Computed values

[r2SCAN] a-InGaZnO (In:Ga:Zn = 1:3:2), O atom (bonded to 2 Ga and 1 Zn; 3.71 Å from the defect) at an O vacancy with one H 2.2 Å away (charge -1; as H on metal; the missing O was bonded to 3 Ga; the metals nearest to the vacant site are Ga at 1.6 Å, Ga at 1.6 Å, Ga at 2.5 Å, Ga at 3.2 Å and Ga at 3.3 Å) (remark: such values missed their lab check; a learned potential made the glass; metals trap two of the electrons, and in HSE06 such forms are almost never as stable as charge +1): quadrupole coupling C_Q of ¹⁷O = 5.77 MHz, field-gradient asymmetry η = 0.23
[HSE06 on r²SCAN geometries] amorphous In-Ga-Zn oxide (In:Ga:Zn = 3:1:1), H atom (neighbours Ga at 1.66 Å (which has 4 O), In at 2.03 Å (4 O), In at 2.37 Å (5 O); nearest O at 2.18 and 2.44 Å) at an O vacancy with one H 2.8 Å away (charge -1; as H on metal; the missing O was bonded to 3 In and 1 Ga; the metals nearest to the vacant site are Ga at 1.4 Å, In at 2.0 Å, In at 2.5 Å, In at 3.6 Å and Ga at 3.9 Å) (remark: such values missed their lab check, which had only other elements; a learned potential made the glass; metals trap two of the electrons, and in HSE06 such forms are almost never as stable as charge +1): quadrupole coupling C_Q of ²H = 0.044 MHz, field-gradient asymmetry η = 0.47
[ωB97M-V//r²SCAN+rVV10] HCOOH on Si0.5Ge0.5(100) with Si–OH and Ge–H on every dimer, arranged on alternate sides of the row, not dissociated, surface concentration 0.82E14 cm-2 (remark: not checked against measurements; one random arrangement of the alloy): adsorption energy (negative if bound) = -0.77 eV
[r²SCAN on HSE06 geometries] 4H-SiC, interstitial rhodium (Rh_i), 4H polytype, charge +1, spin 1, about C3v symmetry, nucleus: C with 4 Si at 1.87 to 1.99 Å and 1 Rh at 2.32 Å, 2.32 Å from the atom with the most spin, mean of 3 alike (remark: the ground state is unsure): net spin on the atom (in its Voronoi cell) = 0.091 electrons
[optB88-vdW//rev-vdW-DF2] SiICH2CHCH2* → SiCH2CHCH2* + I* on Co/Si-terminated CoSi2(110) (remark: not checked against measurements; the surface itself rearranges): reaction energy (each species adsorbed separately) = 0.15 eV
[PBEsol] RuAl (Pm-3m), randomly placed Ga atoms on Al sites, 25.0 per 100 lattice sites, or 50% of the Al sites: density of states at the Fermi level = 0.80 states/(eV atom)
[rev-vdW-DF2] SiH3Cl(ad) → SiH2Cl(ad) + H(ad) on Ni/Si-terminated NiSi(111) precovered with 6.9 × 10¹⁴ Cl atoms/cm², lateral cell area: 1.16 nm² (remark: this method missed its lab check on clean surfaces' barriers; the clean surface's value is doubtful; it binds differently on the clean surface): energy of the transition state less that on the clean surface, both relative to the gas = 0.44 eV
[DD-r²SCAN] alpha-Al2O3 (R-3c), Te on O's site, net spin 0 μB at charge +6 and 1 μB at charge +5 (remark: it has rearranged away from the named sites; the same atoms are lower as another defect; an unsure charge correction; such values missed their lab check): emission width at 0 K (electron capture at charge +6) = 0.73 eV
[r²SCAN+rVV10//rev-vdW-DF2] reaction Al(EtCp)Cl2* → Al(EtCp)Cl* + Cl* on Al-terminated NiAl(100) (remark: the same calculation in rev-vdW-DF2 missed its lab check; an adsorbate's ring lies on the surface, and has nearly left its metal): activation barrier from the adsorbed reactant = 0.54 eV
[r²SCAN ΔSCF on r²SCAN+rVV10 geometries] bare Mo(110), C atom (in C10H9Ni; bonded to H and 2 C, and to Mo of the surface; one of 3 alike) of reacted NiCp2 (split into C10H9Ni (on Mo) and H (on Mo)), coverage 0.89 per nm² (remark: its lab check passed, but had no case like this; other products may be lower): core-level C 1s binding energy (from the Fermi level, calibrated to one measured line) = 283.84 eV
[r²SCAN+rVV10] adsorbate-free Ir(111), band of the antisymmetric Ir-O stretch of O bonded to three Ir (2 modes per cell) at the reacting site after the step MoO2Cl2 → MoOCl2* + O*, A_cell = 1.0 nm² (remark: such values missed their lab check in r2SCAN+rVV10; the product may have lower forms): harmonic wavenumber of the band's lowest mode = 370 cm-1, harmonic wavenumber of the band's highest mode = 376 cm-1
[RPBE on rescaled r²SCAN geometries] Ta2N (P-3m1), unsupported 2.94-nm-thick nanosheet with (0001) faces, made, 18-atomic-layer slab, Ta-terminated on both sides, unrelaxed spacing of 1.26 Å to the subsurface N layer: density of states at the Fermi level = 0.486 states/(eV atom)
[PBEsol on rescaled r²SCAN geometries] AlSc (Pm-3m), unsupported 1.91-nm-thick nanosheet with (110) faces, made, at 300 K, for charge transport in the [001] direction in a slab of 8 atomic planes (remark: not checked against measurements): ballistic conductance per width = 9.55 G₀/nm, ballistic conductance per cross-sectional area = 0.391 ×10¹⁵ S/m², ratio to the bulk's ballistic conductance per area = 1.05, ratio to the bulk's conductivity (at the same constant relaxation time) = 0.918
[HSE06 ΔSCF on r²SCAN+rVV10 geometries] clean AlN(10-10), surface Al atom (bonded to 3 N, and to C of the adsorbate; level with the adsorbate-free surface's top heavy atom) beside intact adsorbed GaEt3, at a coverage of 1.08/nm² (remark: its lab check passed, but had no case like this; at best metastable, as a reacted form is lower): core-level Al 2p3/2 binding-energy shift (relative to the substrate's own line) = 0.61 eV
[rev-vdW-DF2] β-Si3N4(0001) with surface densities of 6.0 nm⁻² for NH2 and 6.0 nm⁻² for NH, band of the symmetric N-H stretch of weakly hydrogen-bonded NH2 bonded to Hf and Si (2 modes per cell) at the reacting site after the step N-H* + N-HfCl3* → (N)2HfCl2* + HCl (earlier: HfCl4 binds at N-H and loses Cl as HCl), A_cell = 1.5 nm² (remark: the product may have lower forms): mean length of the stretching bonds = 1.030 Å
[HSE06-D3(BJ)//r²SCAN+rVV10] adsorbate-free Ge-terminated Si(001) surface with 2×1 periodicity, neutral Te atom on Si's site, lateral cell area of 2.36 nm² (remark: r2SCAN+rVV10 missed its lab check; its electronic state is in doubt; may include the trapping of the dopant's carrier): segregation energy from the ninth atomic layer to the second atomic layer (negative if favourable) = -1.93 eV, segregation energy from the ninth atomic layer to the third atomic layer (between the dimer rows) (negative if favourable) = -0.86 eV, segregation energy from the ninth atomic layer to the fourth atomic layer (between the dimer rows) (negative if favourable) = -0.71 eV, segregation energy from the ninth atomic layer to the sixth atomic layer (negative if favourable) = -0.28 eV